Simulation summary

formula; case; theory; remark; result
rutile TiO2 with 2 La for Ti and 1 O vacancy in 16 formula units; lowest arrangement found, stress-free, space group P1, the ideal rutile cell's axes a ≤ b; GGA-PBEsol; "not checked against measurements; the rutile cell is partly reconstructed; the rutile cell can't hold a distortion that may lower it; undoped rutile TiO2 comes out much too soft; includes local shifts around the defects"; "mean polar displacement of Ti along a 0.056 Å; mean polar displacement of Ti along b 0.047 Å; mean polar displacement of Ti along c 0.033 Å; ionic polarization from formal charges 12.9 μC/cm²"
perovskite-type SrTiO3 with 1 Sr atom and 1 O atom removed from a cell of 8 formula units; lowest arrangement found, stress-free, space group Amm2, pseudocubic axes a ≤ b ≤ c; DFT-LDA; "not checked against measurements; functionals disagree on whether it's polar; omits the quantum motion that keeps real SrTiO3 non-polar; includes local shifts around the defects"; "mean polar displacement of Ti along a 0.055 Å; mean polar displacement of Ti along b 0.055 Å; mean polar displacement of Ti along c 0.000 Å"
Y/Cl co-substituted anatase TiO2 with 1 Y on the Ti sublattice and 1 Cl on the O sublattice per 8 f.u.; minimum-energy configuration among those examined, symmetry P1, at zero applied stress, ideal anatase axes ordered a ≤ b; DFT-LDA; "not checked against measurements; functionals give different space groups; includes local shifts around the defects"; "mean polar displacement of Ti along a 0.059 Å; mean polar displacement of Ti along b 0.021 Å; mean polar displacement of Ti along c 0.018 Å"
Ta/N co-doped SrTiO3 perovskite (1 Ta replacing Ti and 1 N replacing O per 4 f.u.); stress-free P4 cell, most stable ordering found, pseudocubic frame with a ≤ b ≤ c; GGA-PBEsol; "not checked against measurements; omits the quantum motion that keeps real SrTiO3 non-polar; includes local shifts around the defects"; "mean polar displacement of Ti along a 0.000 Å; mean polar displacement of Ti along b 0.000 Å; mean polar displacement of Ti along c 0.108 Å"
perovskite BaTiO3 with 2 Ti replaced by Sn in a supercell of 8 formula units; Cm (No. 8), single SQS cell at zero stress, a ≤ b ≤ c in the pseudocubic setting; DFT-LDA; "not checked against measurements; includes local shifts around the defects"; "mean polar displacement of Ti along a 0.052 Å; mean polar displacement of Ti along b 0.052 Å; mean polar displacement of Ti along c 0.125 Å"
perovskite SrTiO3 with 1 La for Sr and 1 Al for Ti in 4 formula units; lowest arrangement found, (001) film at 0% biaxial strain, space group P1, pseudocubic axes a ≤ b; r2SCAN+rVV10; "not checked against measurements; for one orientation of the dopants; omits the quantum motion that keeps real SrTiO3 non-polar; includes local shifts around the defects"; "mean polar displacement of Ti along a 0.002 Å; mean polar displacement of Ti along b 0.008 Å; mean polar displacement of Ti along c 0.006 Å"
Be/Ta co-substituted rutile TiO2 (1 Be and 2 Ta per 16 f.u., each replacing one Ti); most stable ordering identified (Cm), optimized at zero stress, undistorted rutile axes labeled so that a ≤ b; GGA-PBEsol; "not checked against measurements; the rutile cell is partly reconstructed; the rutile cell can't hold a distortion that may lower it; undoped rutile TiO2 comes out much too soft; includes local shifts around the defects"; "mean polar displacement of Ti along a 0.016 Å; mean polar displacement of Ti along b 0.001 Å; mean polar displacement of Ti along c 0.000 Å"
La/Al co-doped SrTiO3 perovskite (2 La replacing Sr and 2 Al replacing Ti per 8 f.u.); one quasi-random cell, stress-free, space group Amm2, pseudocubic axes a ≤ b ≤ c; r2SCAN+rVV10; "not checked against measurements; functionals disagree on whether it's polar; omits the quantum motion that keeps real SrTiO3 non-polar; includes local shifts around the defects"; "mean polar displacement of Ti along a 0.000 Å; mean polar displacement of Ti along b 0.007 Å; mean polar displacement of Ti along c 0.007 Å; ionic polarization from formal charges 0.7 μC/cm²"
V/N co-substituted rutile TiO2 (2 Ti-site V and 2 O-site N per 8 f.u.); energetically most favorable arrangement found, stress-free (P1), referred to the ideal rutile cell with a ≤ b; DFT-LDA; "not checked against measurements; undoped rutile TiO2 comes out much too soft; includes local shifts around the defects"; "mean polar displacement of Ti along a 0.002 Å; mean polar displacement of Ti along b 0.013 Å; mean polar displacement of Ti along c 0.134 Å"
CaTiO3 with the perovskite structure; (001)-oriented film under -1% biaxial strain, space group Pm, pseudocubic axes with a ≤ b; GGA-PBEsol; "not checked against measurements; functionals disagree on whether it's polar"; "mean polar displacement of Ti along a 0.003 Å; mean polar displacement of Ti along b 0.000 Å; mean polar displacement of Ti along c 0.063 Å"
Ruddlesden-Popper Sr4Ti3O10 with 2 Al for Ti and 1 O vacancy in 2 formula units; lowest arrangement found, stress-free, space group Amm2, the ideal Ruddlesden-Popper cell's axes a ≤ b; DFT-LDA; "not checked against measurements; its symmetry isn't settled; includes local shifts around the defects"; "mean polar displacement of Ti along a 0.000 Å; mean polar displacement of Ti along b 0.000 Å; mean polar displacement of Ti along c 0.033 Å; ionic polarization from formal charges 2.4 μC/cm²"
Ruddlesden-Popper Sr2TiO4 with 2 La for Sr and 2 Sc for Ti in 4 formula units; lowest arrangement found, stress-free, space group Pc, the ideal Ruddlesden-Popper cell's axes a ≤ b; r2SCAN+rVV10; "not checked against measurements; includes local shifts around the defects"; "mean polar displacement of Ti along a 0.014 Å; mean polar displacement of Ti along b 0.014 Å; mean polar displacement of Ti along c 0.078 Å; ionic polarization from formal charges 5.8 μC/cm²"